compound & space group & measured & functional & formation energy [eV atom⁻¹] \\
\hline
Al$_{2}$DyLa$_{5}$ & P2$_{1}$/m, No. 11 & - & r2SCAN & -0.25 \\
Zn$_{2}$Ag$_{3}$Y & P6/mmm, No. 191 & - & r2SCAN & -0.18 \\
CsCaHF2 & P4/mmm & - & r2SCAN+rVV10 & -2.71 \\
Au$_{2}$Ca$_{2}$Ba$_{3}$Te$_{2}$ & R$\bar{3}$m, No. 166 & - & PBEsol & -1.07 \\
InSbSe$_{3}$ & R3m, No. 160 & - & r2SCAN & -0.47 \\
TlNaCl$_{4}$ & I4$_{1}$/a, No. 88 & - & r2SCAN & -1.28 \\
Al$_{12}$Ag$_{2}$Sr$_{7}$O$_{24}$ & R3m, No. 160 & - & r2SCAN & -3.04 \\
KBeH3 & Pm-3m & - & r2SCAN & -0.04 \\
beta-TeI & C2/m, No. 12 & TeI (α, P-1): formation enthalpy -7.91 kJ/mol (298.15 K, e.m.f.) & optB86b-vdW & -0.07 \\
HfSe & P6$_{3}$/mmc, No. 194 & - & PBE & -1.06 \\
RhCa$_{3}$N$_{3}$ & P6$_{3}$/m, No. 176 & - & PBEsol & -0.69 \\
Tl$_{3}$CsI$_{4}$ & Cmmm, No. 65 & - & r2SCAN+rVV10 & -0.95 \\
ZrSb & Fm$\bar{3}$m, No. 225 & - & PBE & -0.56 \\
calcite-type CrBO$_{3}$ & - & - & r2SCAN+U+rVV10 & -2.55 \\
InCdAgLu & F$\bar{4}$3m, No. 216 & - & r2SCAN & -0.27 \\
shannonite (Pb$_{2}$O$_{4}$C) & - & formation enthalpy -219.7 kcal/mol & r2SCAN & -1.44 \\